Y4Mg3Al [#166] / r²SCAN / modulus of rigidity (G) 32.5 GPa / Young's modulus (Y) 80.1 GPa / Poisson's ratio ν 0.23 / volumetric mass density 3.58 g/cm^3 / K 49.6 GPa / universal anisotropy 2.0
PdZrTe2 [#156] / r2SCAN+rVV10 / B/G 2.56 / longitudinal speed of sound 2.98 km/s / transverse speed of sound 1.51 km/s / mean sound velocity vm 1.69 km/s / characteristic Debye temperature Θ 166 K / minimal lattice thermal conductivity (k_min) 0.36 W/mK